Within WC, PdAgSb4 in P4/mmm is found to have a theoretical energy gap of 0.00 eV.
The (10-10) surface of Sr2Ni4GeSi in P-3m1 (d_slab = 7.0 Å) was studied in DFT-HSE06, where its theoretical energy gap equals 0.00 eV.
A (10-11) film of W3Te4 (about 14 Å thick) was studied in HSE12s, where its theoretical energy gap equals 0.00 eV.
Ag4Au4Sn in Imm2 was studied in DFT-HSE06, where its theoretical energy gap equals 0.00 eV.